DFT results

Within HSE06+D3, TeSe2 [C2] is found to have a calculated smallest direct gap of 1.810 eV.
Within r²SCAN, potassium on the strontium site (10-fold site) in SrRuO3 [C2221, orthorhombic] (site fraction 1/8) is found to have a lattice constant a of 5.590 Å, a lattice constant b of 9.635 Å, a lattice constant c of 9.323 Å, a mean distance from the doped site to its 10 nearest neighbours of 2.799 Å and a change in volume per atom of -0.025 %.
The (010) surface of Lu2S2Te [Immm, orthorhombic] (slab thickness = 10.4 Å) was studied in HISS, where its electron affinity equals 3.18 eV.
The (101) surface of WPd5Cu4 [P4/mmm, tetragonal] (slab thickness = 11.0 Å) was studied in SOGGA, where its density of states within about 0.2 eV of the Fermi level equals 0.713 states/eV per atom.